DFT results

| compound | symmetry | case | theory | remark | result |
|---|---|---|---|---|---|
| double perovskite CoFeLa2O6 | R-3 | - | PBEsol+SOC | - | net magnetic moment μ 0.50 μB per atom |
| LaYRuCu | - | (110) film, about 7 Å thick, with Au for the outermost Cu | DFT-HSE06 | - | DOS within ~0.2 eV of EF 0.573 states/eV per atom |
| In2Zr | I4_1/amd | (001) face, 20.3 Å thick film | r2SCAN+SOC | - | DOS within ~0.2 eV of EF 0.359 states/eV per atom |
| Mn2CrC | Cmcm | (110) face, 10.1 Å thick film | DFT-PBEsol | doubtful | DOS within ~0.2 eV of EF 0.930 states/eV per atom; degree of spin polarisation around EF 0.77 %; largest on-site spin moment 3.121 μ_B |
| In4CdAs4Se | R3m | (11-20) face, 8.6 Å thick film | DFT-HSE06 | - | computed minimum direct energy gap 1.487 eV |
| AgSrBaSbO6 | I-4 | - | DFT-r2SCAN | - | hole effective mass (harmonic mean over directions) 1.858 mₑ; G_Hill 44.26 GPa; Hill-averaged Young's modulus 118.1 GPa; Poisson's ratio (Hill) 0.334; longitudinal wave velocity of the polycrystalline aggregate 5.225 km/s; vt (polycrystal) 2.606 km/s |
| Rh2Cr | I4/mmm | - | DFT-r2SCAN | - | DOS within ~0.2 eV of EF 0.912 states/eV per atom; average Fermi velocity 4.739 10⁵ m/s |
| ReKO4 | I4_1/a | neutral missing rhenium atom, 24-atom supercell | DFT-PBEsol | - | total spin magnetic moment of the cell 3 μ_B; largest on-site spin moment 0.535 μ_B |
| Sc4AsS3 | I4/mmm | (100) face, 5.2 Å thick film | WC | doubtful | DOS within ~0.2 eV of EF 0.531 states/eV per atom |
| Al3Pt4MgCa2 | P-4m2 | magnesium-site lead, 1-in-4 replacement | PET-OMAD-S (machine-learned potential) | - | substitutional energy 1.23 eV |
| Sn2Au2Sr | P2_1/m | - | HSEsol | - | computed band gap 0.00 eV |
| Rh3W | P6_3/mmc | tungsten-site iridium, 1-in-6 replacement | DFT-r2SCAN | - | DOS within ~0.4 eV of EF 0.874 states/eV per atom |
| Pt8SrBaB2 | P6/mmm | neutral missing platinum atom (13-fold site), 36-atom supercell | DFT-r2SCAN | - | maximum atomic displacement in the host lattice 0.146 Å |
| FeSb4 | C222_1 | neutral nitrogen interstitial defect, 30-atom supercell | DFT-r2SCAN | - | total spin magnetic moment of the cell 1 μ_B; largest on-site spin moment 1.440 μ_B |
| Y2ScWHf3N8 | C2/m | - | MACE-MPA-0 (machine-learned potential) | - | V/N 12.8 A^3/atom |
| PbSnLa4Ge4 | P4/m | - | PET-MAD-S 1.6 (machine-learned potential) | - | V/N 26.7 A^3/atom |